HSE06 run on Cd5S4Se in Cm, +1.5% uniaxial strain along [010] finished: calculated band-gap energy = 1.92 eV
TM run on Au₂RuBr₆ in R-3, no. 148 finished: maximum atom-resolved spin moment = 0.615 μ_B
PBEsol+SOC run on HfScB4 in P6/mmm, 1 + 1 superlattice finished: mean atomic volume = 9.8 Å^3/atom
SevenNet-0 (machine-learned potential) run on Cd₄Zn₂Se₅Te in P3m1, no. 156, at 0.5 GPa (remark: without LO-TO splitting) finished: highest-frequency Γ mode without LO–TO splitting = 199 cm⁻¹